At the DD-r2SCANH with spin-orbit coupling level, Na2PtH6 in Fm-3m shows a DD-r²SCANH Eg(min. direct) − Eg(fundamental) of 0.86 eV.
At the r²SCAN level, layered LiRhO₂ shows a mass per unit volume of 6.27 g/cc and a cohesive energy of 4.60 eV/atom.